First-principles data

Compound	Space group	Method	Result
Ba₂Bi₂CuPd	P6̄m2	r2SCAN+rVV10	mean Bader charge (Ba) 1.30 e; mean Bader charge (Pd) -0.74 e; mean Bader charge (Cu) -0.25 e; mean Bader charge (Bi) -0.81 e
CdFe₂O₆Pa	P1	r2SCAN+U	mean Bader charge (Cd) 1.35 e; mean Bader charge (Fe) 1.68 e; mean Bader charge (Pa) 2.93 e; mean Bader charge (O) -1.27 e
LaP₄Y₃	Cmmm	DFT-r2SCAN	mean Bader charge (La) 1.69 e; mean Bader charge (Y) 1.87 e; mean Bader charge (P) -1.83 e
In₅Mg₆Zn	P2/m	DFT-r2SCAN	mean Bader charge (Mg) 1.44 e; mean Bader charge (Zn) -1.15 e; mean Bader charge (In) -1.49 e